Computed values

- ordered W$_{0.5}$Mo$_{0.5}$O$_3$ [Pmc2$_1$, no. 26], biaxially strained by +1% in the (001) plane: rev-vdW-DF2 electron effective mass 0.93 m_0
- C$_4$Hf$_3$Mo [Pm$\bar{3}$m, no. 221]: PBEsol V/N 11.6 Å3/atom
- AsTa [P6$_3$/mmc, no. 194]: PW91 (remark: doubtful: it includes the strain energy of another functional's geometry) relative energy E$_{rel}$ (reference: I41md structure) 82.80 meV atom⁻¹
- HfO$_6$PbTi$_2$ [P4/mmm, no. 123]: MACE-MPA-0 (machine-learned potential) (remark: without LO-TO splitting) top zone-centre optical mode 688 cm^-1
- Ni$_3$O$_7$Sb$_2$ [Cmc2$_1$, no. 36]: PBE+U enthalpy of formation -1.37 eV/atom
- HfMoCN [P3m1]: PET-OMat-S (machine-learned potential) G$_{VRH}$ 178.0 GPa, Young's modulus (Voigt–Reuss–Hill average) 442.4 GPa, elastic modulus C$_{11}$ 544.9 GPa, elastic modulus C$_{12}$ 165.8 GPa, elastic modulus C$_{13}$ 122.5 GPa, elastic modulus C$_{33}$ 672.8 GPa
- tetragonal BaO$_3$Ti, biaxially strained by -2% in the (001) plane: PBEsol a 3.880 Å, unit cell dimension c 4.160 Å, ρ$_{calc}$ 6.182 g/cc, mean NN distance 2.062 Å, distance from titanium to the closest atom in its first coordination shell 1.830 Å, distance from Ti to its farthest first-shell neighbor 2.330 Å [observed: unstrained BaO3Ti (tetragonal perovskite, P4mm): a = 3.99, c = 4.04 Å; unstrained BaO3Ti (tetragonal, P4mm): density 6.01 g/cm³ (single crystal)]
- chalcopyrite CuSe$_2$Tl, biaxially strained by -2.25% in the (110) plane: SCAN strain energy per atom 8.009 meV atom⁻¹, mean in-plane stress (negative in compression) -2.157 GPa
- Fe$_5$N$_6$Sn [C2/m, no. 12]: PBEsol ρ$_{calc}$ 7.422 g/cc, mean NN distance 2.007 Å, a 5.138 Å, length of lattice vector b 8.770 Å, unit cell dimension c 5.045 Å, lattice angle β of the conventional cell 108.4 deg
- SSeW, 2D sheet, biaxial strain ε$_∥$ = -1.5%: MS2 calculated minimum vertical band gap 2.039 eV
- wurtzite AsGa, P = 2 GPa: PBEsol electron effective mass 0.04 m_0 [observed: AsGa (zincblende, F-43m) at ambient pressure: electron mass 0.065 m_e (300 K)]
- AlBN$_2$ [P3m1, no. 156], biaxially strained by -3% in the (0001) plane: PBEsol V/N 7.8 Å3/atom